Calculated properties

Holes in ZnTa2O6 (C2/m) was studied in HSE06 with spin–orbit coupling, where its Seebeck coefficient at 900 K (doping 1e+18 per cm³) equals 802 μV/K, its Seebeck coefficient at 900 K (doping 1e+19 per cm³) equals 604 μV/K, its Seebeck coefficient at 900 K (doping 1e+20 per cm³) equals 406 μV/K and its Seebeck coefficient at 900 K (doping 1e+21 per cm³) equals 209 μV/K. Within r²SCAN, hexagonal dinickel silicide (Ni2Si) (P-62m, #189) is found to have a resistivity rise at 300 K of 0.38 % per K, a resistivity at 77 K of 1.8 μΩ cm, a resistivity of 8nm wire along best of three axes at 300 K of 23 μΩ cm, a current weighted mean free path at 300 K of 12 nm, a Drude lifetime at 300 K of 22 fs and an electronic thermal conductivity by Wiedemann Franz at 300 K of 54 W/(m K). Within r2SCAN and r2SCAN+rVV10, orthorhombic BaAu2SnS4 (C222_1, #20) is found to have an electronic permittivity of 6.86, an ionic permittivity of 4.76, a refractive index of 2.62, a birefringence of 0.404, a reflectance below the gap of 0.200 and an electronic polarisability of 31.9 Å³ per formula unit. monoclinic Cu2NiO4 (C2/c, #15) was studied in r2SCAN+U, where its isochoric specific heat at 298 K equals 0.523 J/(g K). tetragonal MgZnSnSe4 (I-4, #82) (at a temperature of 300 K) was studied in r2SCAN+rVV10, where its frequency below which heat is carried (50%) equals 36 cm-1 and its frequency below which heat is carried (90%) equals 70 cm-1. Within r2SCAN+U, MgNiF5 (P21/c) (at 300 K) is found to have a median free path (heat carriers) of 22 nm, a median speed (heat carriers) of 3.0 km/s and a median lifetime (heat carriers) of 6.0 ps. Within r²SCAN, gamma-magnesium orthogermanate (at a temperature of 300 K) is found to have a frequency below which heat is carried (50%) of 104 cm-1 and a frequency below which heat is carried (90%) of 277 cm-1. Within r²SCAN, Ga3AsS3 (Cm) (remark: signs depend on the cell's orientation) is found to have a piezoelectric strain coefficient (d11) of 0.5 pC/N, a piezoelectric strain coefficient (d12) of 1.0 pC/N, a piezoelectric strain coefficient (d13) of 0.1 pC/N, a piezoelectric strain coefficient (d15) of 3.6 pC/N, a piezoelectric strain coefficient (d24) of 6.8 pC/N and a piezoelectric strain coefficient (d26) of 8.6 pC/N.